MgS2 (space group P63/mmc) by r2SCAN → minimum optical phonon frequency ω_min at the Γ point (imaginary modes negative) 39.40 cm⁻¹, mean high-frequency relative permittivity 5.411, long-wavelength index of refraction (isotropic average) 2.326
yttrium gallium aluminum nitride (YGa₂AlN₄) (space group Cm) by PET-MAD-S 1.6 (machine-learned potential) → minimum optical phonon frequency ω_min at the Γ point (imaginary modes negative) 117.5 cm⁻¹
lonsdaleite-type elemental tin, -1% biaxial strain in the (11-20) plane by PBEsol → minimum optical phonon frequency ω_min at the Γ point (imaginary modes negative) 25.68 cm⁻¹
NbIrCoAl intermetallic (space group P4mm) by SevenNet-0 (machine-learned potential) → minimum optical phonon frequency ω_min at the Γ point (imaginary modes negative) 91.85 cm⁻¹
aluminium nitride (space group Fm3̄m), +1.6% biaxial strain in the (111) plane by PBE+D2 → minimum optical phonon frequency ω_min at the Γ point (imaginary modes negative) 420.9 cm⁻¹
magnesium copper oxide (MgCuO₂) (space group P6̄m2) by PBEsol → minimum optical phonon frequency ω_min at the Γ point (imaginary modes negative) 214.4 cm⁻¹
GaAl2 (space group P-3m1) by PET-OMat-S (machine-learned potential) → minimum optical phonon frequency ω_min at the Γ point (imaginary modes negative) 60.41 cm⁻¹
zirconium tungsten nitride (ZrW₂N₃) (space group I4/mmm) by PET-OMat-S (machine-learned potential) → minimum optical phonon frequency ω_min at the Γ point (imaginary modes negative) -68.66 cm⁻¹
cubic dicopper telluride, at 3 GPa by PET-OMat-S (machine-learned potential) → minimum optical phonon frequency ω_min at the Γ point (imaginary modes negative) 102.5 cm⁻¹
nickel(II) chromate (space group Pnma) by SevenNet-0 (machine-learned potential) → minimum optical phonon frequency ω_min at the Γ point (imaginary modes negative) 42.52 cm⁻¹
ruthenium cobalt silicide (RuCoSi₂) (space group P4/mmm) by PET-OMat-S (machine-learned potential) → minimum optical phonon frequency ω_min at the Γ point (imaginary modes negative) 120.2 cm⁻¹
L12 AuCu₃ by PW91 → minimum optical phonon frequency ω_min at the Γ point (imaginary modes negative) 127.7 cm⁻¹